Computed values

With DFT (r2SCAN), we obtain for CaScMgIn (F4̄3m) a lightness in the CIE L*a*b* color space of 75, a CIE a* of 4, a yellowness (b*) of 0.00 and a C* of 4.
Calculations on Ca3Au2 (P4/mbm) with DFT (r2SCAN) yield a lightness in the CIE L*a*b* color space of 87, a CIE a* of -2, a yellowness (b*) of 9 and a C* of 10.
Calculations on CaIr2Zn2B (P4/mmm) with DFT (r2SCAN) yield a lightness in the CIE L*a*b* color space of 68, a CIE a* of 5, a yellowness (b*) of -2 and a C* of 5.
With DFT (r2SCAN), we obtain for VWRh6 (P4/mmm) a lightness in the CIE L*a*b* color space of 88, a CIE a* of -2, a yellowness (b*) of 0.00 and a C* of 2.